Computed values

DFT-r2SCAN predicts that orthorhombic Ba1 In2 Pt1 in Cmcm, #63 has a formation energy from the elements of -0.78 eV per atom.
DFT (LDA) gives rhombohedral Cu1 O1 S1 Sc1 in R-3m, #166 (remark: doubtful: it includes the strain energy of another functional's geometry) a formation energy from the elements of -2.18 eV per atom.
LAK predicts that BaPtGaSnGe in Aem2 (remark: doubtful: it includes the strain energy of another functional's geometry) has a formation energy from the elements of -0.62 eV per atom.
r2SCAN-L predicts that monoclinic Ge1 Hf2 Si3 Ta6 in C2, #5 (remark: doubtful: it includes the strain energy of another functional's geometry) has a formation energy from the elements of -0.51 eV per atom.
DFT-PBEsol predicts that rhombohedral Al2 As5 B2 Ga1 in R3m, #160 has a formation energy from the elements of -0.05 eV per atom.
rev-vdW-DF2 gives monoclinic Ge1 Pb3 Se6 in Pm, #6 a formation energy from the elements of -0.28 eV per atom.
N12 predicts that Ba2ThCu2S5 in C2/m (remark: doubtful: it includes the strain energy of another functional's geometry) has a formation energy from the elements of -1.49 eV per atom.
DFT-r2SCAN predicts that monoclinic Ga2 Hf1 Ni4 Sb2 Zr3 in C2, #5 has a formation energy from the elements of -0.78 eV per atom.
MACE-MPA-0 (machine-learned potential) gives monoclinic Fe1 Mn1 S3 in P2₁/m, #11 a formation energy from the elements of -0.49 eV per atom.
r2SCAN+rVV10 predicts that a 2D slab of monoclinic Pt2 Se5 Te1 Zr1 in Cm, #8 (1-layer) (remark: doubtful: it includes the strain energy of another functional's geometry) has a formation energy from the elements of -0.63 eV per atom.
DFT (LDA) gives hexagonal Al1 Hf2 in P6₃/mmc, #194 a formation energy from the elements of -0.29 eV per atom.
DFT-r2SCAN gives trigonal B1 Ga3 In4 Sb8 in P3m1, #156 a formation energy from the elements of -0.06 eV per atom.
TM predicts that monoclinic Cd2 Hg2 Se5 Zn1 in Cm, #8 (remark: doubtful: it includes the strain energy of another functional's geometry) has a formation energy from the elements of -0.37 eV per atom.
SevenNet-l3i5+D3(BJ) (machine-learned potential) gives a 2D slab of trigonal F2 Hf1 O6 P2 in P-3m1, #164 (1-layer) a formation energy from the elements of -2.77 eV per atom.
PET-OMat-S (machine-learned potential) predicts that orthorhombic Al3 Ge2 La2 Lu1 Ni1 in Amm2, #38 has a formation energy from the elements of -0.69 eV per atom.
SevenNet-0 (machine-learned potential) predicts that orthorhombic Ca1 Cd1 Cu4 O6 in Pmm2, #25 has a formation energy from the elements of -1.05 eV per atom.
DFT-HSE06 predicts that orthorhombic Cd2 Hg2 Mg1 Te5 in Imm2, #44 has a formation energy from the elements of -0.56 eV per atom.
PET-MAD-S 1.6+D3(BJ) (machine-learned potential) predicts that monoclinic As4 Bi2 Po6 Se3 in C2/m, #12 has a formation energy from the elements of -0.03 eV per atom.
DFT-HSE06 gives orthorhombic Cu6 Ni1 Pt5 in Immm, #71 (remark: doubtful: it includes the strain energy of another functional's geometry) a formation energy from the elements of -0.12 eV per atom.
MS-B86bl predicts that BaIn6Al2 in P4/mmm has a formation energy from the elements of -0.10 eV per atom.
r2SCAN+D3(BJ) predicts that monoclinic As1 Br1 S1 in P2₁/m, #11 has a formation energy from the elements of -0.41 eV per atom.
WC gives triclinic Mg1 Pb4 S2 Se3 in P1, #1 (remark: doubtful: it includes the strain energy of another functional's geometry) a formation energy from the elements of -0.77 eV per atom.
PET-MAD-S 1.6+D3(BJ) (machine-learned potential) gives SnGe2SSe5 in Cm a formation energy from the elements of -0.27 eV per atom.
DFT-r2SCAN gives cubic C1 Sb2 Ti6 in Fm-3m, #225 a formation energy from the elements of -0.57 eV per atom.
DFT-HSE06 gives monoclinic Cd1 N6 Ta2 Zn3 in C2, #5 (remark: doubtful: it includes the strain energy of another functional's geometry) a formation energy from the elements of -0.40 eV per atom.
DFT-PBEsol gives Ta5W4Al in P4/mmm a formation energy from the elements of -0.11 eV per atom.
DFT-PBEsol gives monoclinic Al3 As4 Ca4 Ga1 O4 in Cm, #8 a formation energy from the elements of -1.82 eV per atom.
MS0 predicts that BaPtPdIn2 in P4/nmm (remark: doubtful: it includes the strain energy of another functional's geometry) has a formation energy from the elements of -0.70 eV per atom.
DFT-HSE06 gives monoclinic Ag6 Ge1 Si1 Te8 in Pm, #6 (remark: doubtful: it includes the strain energy of another functional's geometry) a formation energy from the elements of -0.13 eV per atom.
rev-vdW-DF2 predicts that monoclinic Hf1 S6 Sn1 Ti1 in Cm, #8 has a formation energy from the elements of -1.19 eV per atom.
DFT-r2SCAN predicts that monoclinic Br3 F1 Fr6 H2 in Cm, #8 has a formation energy from the elements of -1.51 eV per atom.
HSE06+D3(BJ) predicts that a 2D slab of 1T''-vanadium ditelluride (1-layer) (remark: doubtful: it includes the strain energy of another functional's geometry) has a formation energy from the elements of -0.28 eV per atom.